Calculated properties

an AgCu₂Ni(112̄0) slab [R3m, #160] (3.9-Å-thick slab) was studied in GGA-PBEsol, where its computed band gap equals 0.0 eV. Within GGA-PBEsol, a (311)-oriented surface of Cu₃Si (tricopper silicide) [Pm3̄m, #221] (9.7-Å-thick slab) is found to have a computed band gap of 0.0 eV. The (100) surface of Ti2Ni2Sn [P42/mnm] (6.7 Å film) was studied in GAM, where its computed band gap equals 0.0 eV. Mg2C [Fm-3m] was studied in SCAN, where its computed band gap equals 1.0 eV. Within GGA-PBEsol, Pb₈Ru [P6̄2m, #189] is found to have a computed band gap of 0.0 eV. Within HSE, a Nb₂Ru₅Ti₃(110) slab [P4/mmm, #123] (6.5-Å-thick slab) is found to have a computed band gap of 0.0 eV. A sheet of Ta2Cr2O11 [R-3m] (2 layers) was studied in N12-SX, where its computed band gap equals 3.2 eV. Within GAM, CdGa₂HfO₆ [P3̄m1, #164] is found to have a computed band gap of 1.5 eV.